## ZnXe7I8F56 in C2/m, (110) surface
r²SCAN+rVV10 results
γ$_{surf}$: 0.18 J/m2

## ScHo$_{2}$SiSe$_{2}$ in Immm
r²SCAN results
remark: 4f moments left out
total magnetic moment per atom: 0.00 μB/atom

## Sn$_{3}$Ni$_{20}$B$_{6}$ in Fm$\bar{3}$m
r²SCAN results
total magnetic moment per atom: 0.00 μB/atom

## SiBr$_{3}$F in Pnma
r²SCAN results
bulk modulus: 4 GPa

## sulvanite (VCu$_{3}$S$_{4}$), (1 1 1) facet
r²SCAN results
remark: may be polar
γ$_{surf}$: 0.68 J/m2

## AlTa$_{3}$ in Cmcm
r²SCAN+rVV10 results
atomic volume: 17.2 A^3/atom

## Ba4PtTi3O12 in R-3m
r²SCAN results
heat of formation: -2.99 eV/atom

## Nb$_{3}$HfC$_{4}$ in Pm$\bar{3}$m
r²SCAN, harmonic results
r2SCAN wavenumber of the lowest Γ-point optical phonon (negative when imaginary): 182 cm-1
maximum Γ-point phonon frequency ω$_{max}$ (r²SCAN, no non-analytic term correction): 634 cm-1
r2SCAN frequency of the softest cell-doubling mode (imaginary shown as negative): 32 cm-1
r2SCAN imaginary soft-mode frequency (most negative value, 0 if none): 0 cm-1
highest r2SCAN phonon frequency: 728 cm-1
r²SCAN mean phonon frequency: 372 cm-1

## CaPd6Bi in P4/mmm, (112) surface
r²SCAN results
workfunction: 4.15 eV

## TiSc$_{5}$N$_{6}$ in C2/m
r²SCANh results
heat of formation: -2.17 eV/atom

## Ir$_{3}$Ta$_{2}$B$_{5}$ in Cmcm
r²SCAN results
total magnetic moment per atom: 0.00 μB/atom

## RuB26N27 in Cm
a learned potential, harmonic, on a structure that the potential relaxed and DFT didn't results
lowest zone-center optical phonon frequency (MLIP, imaginary shown as negative): 43 cm-1
maximum phonon frequency at Γ from a machine-learned interatomic potential (no NAC): 1484 cm-1
lowest phonon frequency at cell-doubling wavevectors from a machine-learning potential (negative if imaginary): 23 cm-1
largest imaginary phonon frequency from a machine-learning potential (given as negative, 0 if none): 0 cm-1
maximum phonon frequency (machine-learning potential): 1609 cm-1
average phonon frequency from a machine-learning interatomic potential: 823 cm-1